[r2SCAN meta-GGA] rubidium magnesium indium oxide (RbMgInO₃) (Cmcm, orthorhombic): electron mass (along a) = 0.32 m_e, electron mass (along b) = 0.33 m_e, electron mass (along c) = 0.33 m_e
[r2SCAN meta-GGA] barium yttrium palladium boride (BaYPd₈B₂) (P6/mmm, hexagonal): elastic constant (C11) = 212 GPa, elastic constant (C12) = 104 GPa, elastic constant (C13) = 77.6 GPa, elastic constant (C33) = 226 GPa, elastic constant (C44) = 41.8 GPa
[r2SCAN meta-GGA] calcium zirconium nitride (CaZr₅N₆) (C2/m, monoclinic): colour CIELAB (L*) = 90, colour CIELAB (a*) = -13, colour CIELAB (b*) = 73, colour CIELAB (C*) = 74
[r2SCAN+U+rVV10] RbNaFe2Cl6 (C2/c): formation energy = -1.57 eV/atom